Calculated properties

- monoclinic SnPbLa2S6 (space group #14): PBEsol DOS within ~0.4 eV of EF 0.214 states/eV per atom
- trigonal ordered MgS0.5Te0.5 (space group #156), (11-20) in-plane biaxial strain of -2.4%: GW (G₀W₀@PBE) computed energy gap 2.7 eV
- monoclinic H4NiO2Cl2 (space group #12): PBEsol largest atomic spin magnetic moment 1.520 μ_B
- ZnCr2O4 (space group I41/amd), +0.75% biaxial strain in the (001) plane: PBEsol (001) out-of-plane strain -0.971 %
- AlSb (space group Cmcm): PET-OMat-S (machine-learned potential) G_VRH 10.97 GPa, Hill Young's modulus EH 29.93 GPa, ΔE relative to the ZB phase 174.2 meV per atom [lab value: AlSb (F-43m): shear modulus 32.5 GPa (isotropic average); AlSb (zincblende, F-43m): Young's modulus 79.4 GPa (isotropic polycrystal average)]
- rhombohedral ZnCdMg2S4 (space group #166): PBEsol formation energy -1.0 eV atom⁻¹
- hexagonal ordered W0.75Mo0.25O2 (space group #187): rVV10 theoretical density 9.161 g/cm3, avg. NN distance rNN 2.063 angstrom, length of lattice vector a 2.856 angstrom, cell parameter along the c axis 19.90 angstrom, average nearest-neighbor distance at the 3-coordinate O site 2.063 angstrom
- trigonal Zn5CdS6 (space group #156): PBE computed energy gap 1.5 eV
- tetragonal barium aluminum tantalate (Ba2AlTaO6) (space group #123): LDA (remark: doubtful) electron effective mass 0.41 m₀
- NbCd (space group Pmma), +1% biaxial strain in the (001) plane: LDA DOS within ~0.2 eV of EF 0.826 states/eV per atom, average Fermi velocity 3.617 10⁵ m/s
- trigonal NiPd2PtSi2 (space group #156): PET-OMat-S (machine-learned potential) C44 61.96 GPa, νH 0.354, longitudinal acoustic velocity (polycrystalline average) 4.695 km s⁻¹, aggregate shear-wave velocity VS 2.232 km s⁻¹, Debye temperature (elastic) 305.8 K
- hexagonal AlGaAg2O4 (space group #187): PBE (remark: doubtful) directionally averaged hole effective mass (harmonic mean) 1.349 m₀